Computed values

When WRuPtNi in I$\bar{4}$m2, No. 119 is calculated with PBEsol, the minimum optical phonon frequency ω$_{min}$ at the Γ point (imaginary modes negative) is 134.5 cm⁻¹, the 300 K lattice-scattering resistivity in the basal plane is 22.07 μΩ-cm, the ρ$_{ph}$(300 K) along c is 16.11 μΩ-cm, the dimensionless electron–phonon coupling λ$_{el}$-ph is 0.343 and the electron mean free path at 300 K is 5.563 nm. We ran r²SCAN+D3(BJ) on CB$_4$Cl$_6$O in R3m, No. 160 (under 4.5 GPa) and found that its minimum optical phonon frequency ω$_{min}$ at the Γ point (imaginary modes negative) is 44.23 cm⁻¹.